{"formula": "SiSe2", "sg": "No. 15", "xc": "HSE06@PBE", "theoretical bandgap energy [eV]": 2.6, "lab value": "SiSe2 (phase not stated): band gap 2.4 eV"}